First-principles data

We ran PBE0-D3(BJ) on the gas-phase reaction SiCl4(PH3) → SiCl4 + PH3 (remark: a ligand is only loosely held) and found that its initial-state Si-P bond length for the ligand that is lost is 4.159 Å, its total Wiberg-Mayer bond index to the leaving ligand is 0.00, its q_Bader(LG), reactant (LG = leaving group) is 0.01 e and its De (frozen fragment geometries) is 9 kJ/mol. We ran r²SCAN+rVV10 on RuO4 on non-crystalline SiO2 with 4.1 F per nm² (molecular adsorption, coverage 0.69 nm⁻²) (remark: one small patch, and a learned potential made the glass; the surface is metastable, as it has a lower form) and found that its shortest nonbonded Ru···O distance between adsorbate Ru and surface O is 3.29 Å and its largest Ru-O bond length change, adsorbed minus free molecule is 0.004 Å. We ran ωB97M-V//ωB97X-D3(BJ) on gaseous SiS2 (name: silicon disulfide) and found that its energy of the relaxed cation relative to the cation at the neutral geometry is -0.03 eV and its E(anion//anion) − E(anion//neutral) is -1.11 eV. When an O atom (neighbours Ga at 1.90 Å (which has 4 O), Ga at 2.03 Å (5 O), In at 2.11 Å (4 O)) in amorphous InGaZnO4 (cooled at 3 K/ps) (defect-free, quenched sample 1, 1 eV broadening, energy scale calibrated to ZnO's measured peak) is calculated with r²SCAN with half a core hole (remark: such values missed their lab check; a learned potential made the glass), the photon energy at which the O K-edge absorption cross section first reaches 0.25 Mb is 531.73 eV, the O K-edge XAS centroid (528–548 eV) is 538.65 eV, the O K-edge XAS peak position (1st of 3 peaks) is 534.5 eV, the O K-edge absorption peak energy (2nd of 3 peaks) is 537.5 eV and the energy of the 3rd of 3 absorption maxima at the oxygen K edge is 539.4 eV. When the gas-phase ion-pair formation e⁻ + MoCpBr2 → MoBr2⁻ + Cp⁺ + e⁻ is calculated with r²SCAN-D4//ωB97X-D3(BJ) (remark: not checked against measurements), the minimum energy thermochemically required for the reaction at 0 K is 9.37 eV. We ran r2SCAN on substitutional manganese on the zirconium site in monoclinic ZrO2 (global-minimum configuration found for each charge state) (remark: the supercell may bias an open shell's anisotropy; not checked against measurements) and found that its rate of change of the formation energy with equibiaxial tensile strain in (001), charge -1, Fermi level at the top of the valence band is 26 meV/% and its dE_f/dε (uniaxial stress ∥ [100], tensile ε > 0, q = -1, EF = E_VBM) is -35 meV/%. When a free-standing (011) film of 8 cation layers cut from polar orthorhombic (Pca21) Hf0.5Zr0.5O2 (polar axis c, Hf and Zr in alternate planes, 1×2 cell, with 1 × (O²⁻ added on the positive face and O²⁻ taken off on the negative face) per 75 Å² cell) is calculated with r²SCAN+rVV10 (remark: not checked against measurements), the bond length averaged over cation layer 7 counting inward from the face toward which the polarization points is 2.131 Å and the bond length averaged over cation layer 8 counting inward from the face toward which the polarization points is 2.065 Å. We ran PBEsol on r²SCAN geometries on glide on (112) with slip vector 1/2[11-1] in CuZn (Pm-3m, No. 221) (remark: not checked against measurements) and found that its γus (normal relaxation only) is 460 mJ/m² and its GSFE at full slip (normal relaxation only) is 130 mJ/m². When the elementary step SiH3Cl* → SiH2Cl* + H* on NiSi(111) (Ni/Si termination, Si precoverage 2.6 nm⁻²) (A = 1.16 nm²) is calculated with optB88-vdW//rev-vdW-DF2 (remark: the same calculation in rev-vdW-DF2 missed its lab check on clean surfaces' barriers; the clean surface's value is doubtful; it binds differently on the clean surface), the ΔETS relative to the clean surface (gas-phase reference for both) is 0.15 eV. When BaNiO3-type BaZrSe3 (r2SCAN-relaxed structure) is calculated with PBEsol + Boltzmann transport with a constant relaxation time (remark: the same calculation in r2SCAN missed its lab check on Hall coefficients for a constant mean free path; without dispersion, so weakly bound layers or chains may lie too far apart; its Fermi surface is small, so slight doping could change this greatly; it has a gap, or nearly one, in some functional, so may be no metal; the mean Hall coefficient's sign depends on the scattering that is assumed; may not be converged), the ordinary Hall coefficient R0 at 295 K in a weak field parallel to a (negative for electron-like carriers) is -111 ×10⁻¹⁰ m³/C, the 295 K low-field ordinary Hall coefficient (B along c, electrons negative, holes positive) is 50.0 ×10⁻¹⁰ m³/C and the directional mean of the ordinary Hall coefficient for ωcτ ≪ 1 at 295 K (RH < 0 for electrons) is -57.6 ×10⁻¹⁰ m³/C. We ran r2SCAN on an O atom (bonded to 2 In and 2 Zn; 3.23 Å from the defect) at interstitial H (charge +1; as a hydroxyl; nearest metals In at 2.6 Å, In at 2.7 Å, Zn at 2.9 Å, In at 3.2 Å and In at 3.3 Å) in amorphous In-Ga-Zn oxide (In:Ga:Zn = 4:2:3) (remark: such values missed their lab check; a learned potential made the glass) and found that its ¹⁷O quadrupolar coupling constant C_Q is -2.17 MHz and its asymmetry parameter of the nuclear quadrupole interaction is 0.32. When Al(CH3)Cl2 on the (111) surface of molybdenum is calculated with optB88-vdW//rev-vdW-DF2 (remark: the same calculation in rev-vdW-DF2 missed its lab check on binding energies), the harmonic free energy of adsorption at 10 Pa and 200 °C is -2.06 eV, the harmonic free energy of adsorption at 10 Pa and 300 °C is -1.78 eV and the harmonic free energy of adsorption at 10 Pa and 400 °C is -1.50 eV. When the band of the Hf-N stretch of NH2 bonded to Hf (mixed with the rock of NH2 bonded to Hf and Si; motion of the slab's own bonds; one mode per cell) at the reacting site after the step N-HfCl3* + NH3 → N-HfCl2(NH2)* + HCl (earlier: HfCl4 binds at N-H and loses Cl as HCl) on β-Si3N4(0001) with 6.0 NH2/nm² and 6.0 NH/nm² (simulation cell of 1.5 nm²) is calculated with PBEsol (remark: not checked against measurements; the product may have lower forms; less sure, as it couples to atoms that were held; rough, from few k-points), the IR intensity per cell summed over both in-plane directions is 200 km/mol. We ran RPBE//rev-vdW-DF2 on the reaction WH2Cp2* → WH2(cyclo[CCHCHCHCH])(Cp)* + H* on W(110) (remark: this method puts whole depositions too far uphill) and found that its ΔE_rxn (species adsorbed separately) is -0.84 eV. When N atom transfer from adsorbed CHCHN to the Si-terminated NiSi2(111) surface, leaving C2H2* is calculated with rev-vdW-DF2 (remark: this method missed its lab check; the surface itself rearranges), the activation energy (Ea) relative to the adsorbed reactant state is 1.94 eV. When Mo on Ti's site next to a vacancy of Ti in α-Ti (P63/mmc) (in the lowest form on its migration path) is calculated with PBEsol (remark: a rival form or path lies close; this method missed its lab check), the relaxation volume ΔV_rel is -9.1 Å³. We ran r2SCAN on a Zn atom (bonded to 4 O; 2.47 Å from the defect) at interstitial H (charge +1; as a hydroxyl; nearest metals Zn at 2.4 Å, Zn at 2.4 Å, Zn at 2.5 Å, Ga at 2.6 Å and Ga at 2.7 Å) in amorphous ternary oxide containing gallium and zinc in a mole ratio of 1 to 1 (remark: not checked against measurements; a learned potential made the glass; includes a lasting rearrangement of the glass; without the cell's charged background, about 0.2 eV higher per unit of positive charge; with the core hole its sign may differ) and found that its Zn 1s BE shift (initial state only) vs. mean Zn BE of the defect-free film is -0.40 eV and its initial-state chemical shift of the Zn 1s XPS binding energy from the same atom's defect-free value is 0.14 eV. When a free pair of neutral oxygen and tin atoms (lowest-energy electronic solution found, head-on encounter, energy as ECM) is calculated with scalar-relativistic PBE0 (remark: not checked against measurements), the distance of closest approach at 1 eV is 1.425 Å, the distance of closest approach at 3 eV is 1.385 Å, the distance of closest approach at 10 eV is 1.289 Å, the distance of closest approach at 30 eV is 1.139 Å, the distance of closest approach at 100 eV is 0.904 Å and the distance of closest approach at 300 eV is 0.678 Å. We ran PBEsol on the 180° polarization domain wall on (11-20) in wurtzite-structure ZnO ({11-20} inversion domain boundary, biaxially strained by +3% in the plane normal to [0001]) (remark: not checked against measurements) and found that its areal energy density of the domain wall is 148.2 mJ/m², its energy barrier for domain-wall motion by one step, per unit area is 83.6 mJ/m² and its polarization change across the domain wall is 145.6 μC cm⁻². When a near-interface O dangling bond back-bonded to three Hf for amorphous HfO2 on monolayer MoS2 (1.5 Å deep in a-HfO2, measured from interface 2) is calculated with HSE06+D3(BJ) (remark: one site in one model; this method missed its lab check), the A_iso(17O) of the atom with the highest spin population, q = 0 is -56.7 MHz. When the reaction Mo(CO)6 → Mo(CO)5* + CO at a full inhibitor layer of hexanethiol (bound by HexSH + OH* → C6H13S* + H2O; 4.5 per nm²) on amorphous Al2O3 surface bearing 7.2 OH groups per nm² (1.11 nm² supercell, gas pressure 10 Pa) is calculated with transition-state theory on r²SCAN+rVV10 (remark: not checked against measurements; from a constrained structure, not a true saddle; one patch of a glass that a learned potential made; the final products' energy is unknown; the slab has a lower form; with estimated vibrations), the base-10 logarithm of the per-site net rate in s⁻¹ at 150 °C, assuming no competing reactions is -56.2, the base-10 logarithm of the per-site net rate in s⁻¹ at 250 °C, assuming no competing reactions is -45.5 and the base-10 logarithm of the per-site net rate in s⁻¹ at 350 °C, assuming no competing reactions is -38.2. We ran LAK ΔSCF on r²SCAN geometries on an O atom (bonded to 3 Hf at 1.98 to 2.27 Å; 4.3 Å into the amorphous HfO2 from the electrode's outer plane) in a stack of amorphous HfO2 between Ti3AlC(001) electrodes (remark: atoms' shifts narrowly missed their lab check; one small model of the interface; the stack's own moments are left out; the oxide's binding energies are probably too high) and found that its O 1s binding energy relative to the Fermi level, calibrated to one measured line is 531.07 eV. When the second transition state in the aqueous cleavage of the Ge-O bond of Ge(OH)3-OSiH3 (a cluster model of SiGe's oxide) by F⁻ (3 further explicit waters, etchant at 1 mol/L, associative path; at this point: Ge-O breaks) is calculated with ωB97M-V/SMD//B3LYP-D4, the Ge–O(leaving group) Wiberg bond index is 0.09, the IAO atomic charge at the Ge centre is 1.80 e and the IAO atomic charge on the departing O atom is -1.04 e. We ran rev-vdW-DF2 on r²SCAN+rVV10 geometries on the reaction Si-O + H2 → Si-H + H-O of one molecule with one Si-O bond in amorphous organosilicate dielectric (SiCOH) with a CH2 bridge fraction of 0.25 (model composition Si32C16O48H32) (at a typical Si–O–Si linkage of 128°, breaking bond 1.63 Å, target Si bonded to 4 O, leaving O to 2 Si) (remark: barely checked against measurements; the glass is a bond-switching model; probably about 0.2 eV too low, to judge by coupled cluster on molecules) and found that its TS energy (relative to the isolated molecule and bare glass) is 2.56 eV and its E_act with respect to the molecule's most favorable state next to the bond is 2.68 eV.